NbNiPt in Imm2 | r²SCAN | enthalpy of formation: -0.5 eV per atom
Lu2RhAu3In2 in P-4m2 | r²SCAN | enthalpy of formation: -0.7 eV per atom